DFT results

WMo11 (space group Immm), neutral Mo vacancy (site 1 of 5), 24-atom cell, W-rich by PBEsol -> formation energy E_f 3.2 eV
AlGaInSb3 (space group P3m1, #156), Hg substituting for In (site 1 of 2), on 1 of 6 sublattice sites by r2SCAN -> substitution energy E_sub 0.9 eV
Te2As2Se (space group R-3m), sheet, 1 layer by rVV10 -> heat of formation 0.0 eV/atom
LaSc5Rh4 (space group P4/mmm), (101) surface, 12.6 Å film by r2SCAN -> mean nearest-neighbor separation 2.724 Å, film thickness (nucleus to nucleus) 11.59 Å, smallest interatomic separation 2.491 Å
Ag2AuMg3 (space group P4/mmm, #123) by PBEsol (remark: without LO-TO splitting) -> maximum zone-center phonon frequency (no LO-TO splitting) 269 1/cm
InGa5P6 (space group P-4m2), neutral In-on-P antisite (site 1 of 3), 24-atom cell by GAM -> calculated largest Eg near the Fermi energy 0.407 eV, calculated E_LUMO − E_HOMO 0.000 eV
Fe2Ni5 (space group C2/c), (100) surface, 10.9 Å film by HSE06 -> magnetization M 1.5 μB/atom
Al2Hf2Si2C5 (space group R3m, #160), neutral Al-on-Hf antisite (6-fold site), 44-atom cell, chemical potentials of the pure elements by PBEsol -> formation energy E_f 2.9 eV
Ge5Si (space group P2_1, #4), neutral vacant Ge site (site 4 of 5), simulation box of 24 atoms by HSE06 -> calculated E_LUMO − E_HOMO 0.000 eV
CdZnTe2 (space group P3m1), Hg substituting for Zn, 1 in 9 by HISS -> calculated largest Eg near the Fermi energy 1.873 eV, calculated E_LUMO − E_HOMO 1.873 eV
Ga2Cu2Ni2TiHf (space group P-4m2, #115), neutral vacant Hf site, 32-atom cell, chemical potentials of the pure elements by MACE-MPA-0 (machine-learned potential) -> formation energy E_f 0.7 eV
BiYLa (space group P4/nmm, #129) by SevenNet-l3i5 (machine-learned potential) -> elastic constant C44 8.27 GPa, Poisson's ratio νH in the Hill approximation 0.393, polycrystalline longitudinal sound velocity 3.011 km s⁻¹, transverse acoustic velocity vT in polycrystalline form 1.265 km s⁻¹, ΘD (elastic) 133.4 K
SnTiZrS6 (space group P3m1, #156), Ga substituting for Ti, on 1 of 4 sublattice sites by PET-OMat-S (machine-learned potential) (remark: doubtful: it includes the strain energy of another functional's geometry) -> substitution energy E_sub 3.5 eV
Ag6SiGeTe8 (space group Pm) by SG4 -> DOS within ~0.4 eV of EF 0.513 states/eV per atom
Pd4MnTi3 (space group P4/mmm, #123), (110) slab, 8.7 Å thick layer by HSE06 (remark: doubtful: it includes the strain energy of another functional's geometry) -> surface energy 2.0 J m⁻²
Hf4MnRh3 (space group P4/mmm), (110) surface, 9.1 Å film by HISS (remark: doubtful: it includes the strain energy of another functional's geometry) -> surface energy 1.9 J m⁻²